harmonic transition-state theory on RPBE//rev-vdW-DF2 gives the dissociation of adsorbed RhCl(PF3)2 into adsorbed Rh(PF3)2 and Cl on CH3-precovered Rh(111) (6.4 CH3 per nm²) (surface cell area 1.57 nm²) (remark: the saddle has no imaginary mode on a rigid slab; may be too fast, as any rise to the separated fragments isn't counted) a log10(k_1/s⁻¹), forward step, T = 200 °C of 10.3, a log10(k_1/s⁻¹), forward step, T = 300 °C of 10.8, a log10(k_1/s⁻¹), forward step, T = 400 °C of 11.1 and a log10 of the reactive uptake coefficient at 300 °C, excluding site blocking by the layer of -3.9.